DFT results

When ordered Mg0.5Zn0.5Cl2 [Cmmm] is calculated with PBEsol+D3(BJ), the me* is 0.37 mₑ.
We ran PBE+U on AlTaO4 (aluminum tantalate) [Cm] (cell parameters taken from VTaO4) (remark: doubtful) and found that its me* is 2.34 mₑ.
When ordered MoSe0.75S1.25 [Cm] (biaxial ε∥ = -3.6%, (100) plane) is calculated with r2SCAN+D3(BJ) (remark: doubtful), the me* is 0.48 mₑ.
We ran GFN1-xTB (tight binding) on ordered Ge0.3Si0.7 [R3m] and found that its me* is 0.37 mₑ.
When Sr2HgB2O6 [R-3m] is calculated with PBEsol, the me* is 0.38 mₑ.
We ran RPBE on an ultrathin sheet of ordered Hf0.6Zr0.4S2 (uniaxial strain εxx = +1.5%, x ∥ shortest lattice vector) (remark: doubtful) and found that its me* is 0.56 mₑ.
We ran PBE+D3(BJ) on MgSn5O6 [Pm] (at 2.5 gigapascals) and found that its me* is 0.50 mₑ.
When Hf2GeSiO8 [I-4m2] (cell parameters taken from Hf2SnSiO8) is calculated with r2SCAN, the me* is 0.55 mₑ.
We ran GLLB-SC on Na2PdC2 [P-3m1] (+2.4% (0001) biaxial strain, out-of-plane dimension fixed) and found that its me* is 0.32 mₑ.
We ran r2SCAN on Sr2ZrTiO6 [Pmm2] (at 2 gigapascals) and found that its me* is 1.59 mₑ.
When a sheet of Sb2OTe2 is calculated with PBE+D3(BJ), the me* is 0.82 mₑ.
We ran PBEsol on Al2Ga2P3As [Pm] (uniaxially strained by -1.6% along [100]) and found that its me* is 0.30 mₑ.